r2SCAN+rVV10 run on N-covered Ir(111) at a coverage of 1.3 N atoms/nm², starting from the clean surface, 0.76 nm² cell (remark: from a provisional projection) finished: mean ICOHP of the intact Ir–Ir back bonds before modification, for surface Ir bonded to 1 N of the added atoms = -1.53 eV, final-state average ICOHP of the unbroken back bonds to Ir of surface Ir atoms having 1 added N neighbors = -1.30 eV